Simulation summary

- rhombohedral Y₆Sc₇Te₈Se₆ (space group R3̄, no. 148), (101̄1) facet: r2SCAN work function 3.2 eV
- tetragonal niobium molybdenum selenide (Nb₂MoSe) (space group P4/nmm, no. 129): r2SCAN net moment 0.0 μB/atom
- monoclinic indium(III) oxide (In₂O₃) (space group C2/m, no. 12), (201̄) facet: r2SCAN (remark: perhaps lowered by a distortion) surface energy 1.1 J/m2
- ZnGa2SiSb4 (space group I-42m): HSE06 theoretical band gap 1.0 eV
- In2S3 (space group Fddd): r2SCAN net moment 0.0 μB/atom
- hexagonal intermetallic CaZn₂ (space group P6₃/mmc, no. 194): isotropic Eliashberg theory in r2SCAN superconducting temperature by isotropic Eliashberg theory 0.4 K
- monoclinic CAsOF₇ (space group Cm, no. 8): BSE on r2SCAN linear dichroism of the C K edge 29.30 Mb, depth of the C K edge's first peak under the conduction band by the Bethe-Salpeter equation 7.8 eV
- monoclinic Tl₂CuAsO₄ (space group P2₁/c, no. 14): r2SCAN+U volume 19 Å³/atom
- monoclinic BiBO (BiB₃O₆) (space group P2₁, no. 4): MPB, on r2SCAN with the gap of HSE06 shortest wavelength at which a waveguide's dispersion is anomalous 578 nm
- monoclinic TlBiNiMnO₆ (space group Pc, no. 7), double counting: following, bands: r2scan, kelvin: 600, wavelength: 633: r2SCAN+DMFT at 600 K with no U on the anions, paramagnetic, at long wavelengths long-wave refractive index by DMFT 2.98
- trigonal zinc beryllium oxide (ZnBe₇O₈) (space group P3m1, no. 156): r2SCAN shear modulus 130 GPa, Young's modulus 323 GPa
- TlCuHfTe3 (space group Pnma): r2SCAN+rVV10 net moment 0.0 μB/atom
- cubic K₂NbSbO₆ (space group Fm3̄m, no. 225): G₀W₀@r2SCAN complexity factor of the electrons by G0W0 3, electron mass by G0W0, in the lightest direction 0.39 mₑ, electron mass by G0W0, in the heaviest direction 0.39 mₑ, assured complexity factor of the electrons by G0W0 3, assured density-of-states mass of the electrons by G0W0 0.80 mₑ
- tetragonal Li₂BaSiS₄ (space group I4̄2m, no. 121): r2SCAN lattice thermal conductivity in its best direction at 300 K by the Boltzmann equation in r2SCAN 3.28 W/(m K)
- tetragonal lanthanum bismuth sulfide (LaBiS) (space group P4/nmm, no. 129): r2SCAN bulk modulus 65 GPa
- orthorhombic tungsten rhenium boride (W₂Re₄B₃) (space group Ima2, no. 46), (312) facet: r2SCAN+rVV10 surface energy 3.3 J/m2